{"formula": "Sr2IrTaO6", "sg": "C2/m, no. 12", "xc": "DFT-r2SCAN", "ρ_calc [g/cc]": 8.48}
{"formula": "Mg3TiPt4", "sg": "P4/mmm", "xc": "DFT-r2SCAN", "mean atomic volume [Å³ per atom]": 15}
{"formula": "potassium hexafluoroplatinate(IV) (K2PtF6)", "sg": "P-3m1, no. 164", "xc": "DFT-r2SCAN", "calculated minimum direct band gap [eV]": 3.17, "calculated band gap in the presence of spin-orbit coupling [eV]": 2.97}
{"formula": "USbSe", "sg": "P4/nmm, no. 129", "xc": "r2SCAN+rVV10", "Im ε_inter at ħω = 3 eV": 8.9, "Im ε_inter at ħω = 5 eV": 12}
{"formula": "Ba4Ta2O9", "sg": "P-3c1, no. 165", "xc": "DFT-HSE06", "calculated VBM–CBM gap [eV]": 5.2}
{"formula": "RbGa2P5O16", "sg": "Pc, no. 7", "xc": "DFT-r2SCAN", "principal component of the electric field gradient at the rubidium site [×10²¹ V/m²]": 2.54, "Rb quadrupolar asymmetry parameter η_Q": 0.11, "modulus of the rubidium nuclear quadrupole coupling e²Qq/h [MHz]": 8.20, "highest ν_NQR(Rb) [MHz]": 4.11}
{"formula": "Sc3Pt2Si4", "sg": "C2/m, no. 12", "xc": "DFT-r2SCAN", "total DOS at the Fermi energy calculated with SOC [per eV per atom]": 0.37, "cohesive energy with SOC [eV/atom]": 5.56}
{"formula": "Y2Ti3Si4", "sg": "P21/c", "xc": "DFT-r2SCAN", "Si–Si nearest-neighbor distance [Å]": 2.49, "Ti–Si nearest-neighbor distance [Å]": 2.56, "Y–Si nearest-neighbor distance [Å]": 2.84}
{"formula": "LaRu2SiP", "sg": "I4mm, no. 107", "xc": "DFT-r2SCAN", "L*": 72, "color coordinate a*": -5, "yellowness (b*)": 4, "C*_ab": 6}
{"formula": "NaH6TeO6F", "sg": "R3", "xc": "r2SCAN+rVV10", "in-plane effective electron mass m*_e,∥ [mₑ]": 0.71, "density-of-states mass of conduction electrons [mₑ]": 0.69, "effective density of states for electrons at room temperature [per cm³]": 1.4e+19, "gap to the next-higher conduction band [eV]": 4.05, "valence-band hole effective mass [mₑ]": 12, "hole density-of-states effective mass [mₑ]": 26}
{"formula": "LaPtSi3", "sg": "I4mm", "xc": "DFT-r2SCAN", "Im ε_inter at ħω = 3 eV": 20, "Im ε_inter at ħω = 5 eV": 8.6}
{"formula": "BaRuSbO6", "sg": "P312, no. 149", "xc": "DFT-r2SCAN", "Ru–O nearest-neighbor distance [Å]": 1.96, "Sb–O nearest-neighbor distance [Å]": 2.00, "Ba–O nearest-neighbor distance [Å]": 2.70}
{"formula": "Ti2AsSe6", "sg": "C2/m, no. 12", "xc": "r2SCAN+rVV10", "mean atomic volume [Å³ per atom]": 23}
{"formula": "BaEu2NiO5", "sg": "Immm, no. 71", "xc": "DFT-HSE06", "calculated VBM–CBM gap [eV]": 1.5}
{"formula": "K2LiNp2S6", "sg": "C2/m", "xc": "r2SCAN+rVV10", "magnitude of m_s(Np) with SOC [μ_B]": 2.45}
{"formula": "Ca2Pt3CuGe4", "sg": "P-4m2, no. 115", "xc": "DFT-r2SCAN", "formation energy from the elements [eV/atom]": -0.7}